{"compound": "Cd2Zn4Mo", "space_group": "I4/mmm", "method": "MACE-MPA-0 (machine-learned potential)", "remark": "without LO-TO splitting", "highest-frequency Γ mode without LO–TO splitting [cm^-1]": 236}
{"compound": "Hg5Se4Te", "space_group": "P3m1", "system": "-1.5% uniaxial strain along [0001]", "method": "Stillinger-Weber (force field)", "E_strain [meV/atom]": 1.144, "uniaxial stress σ (positive in tension) [GPa]": -0.826}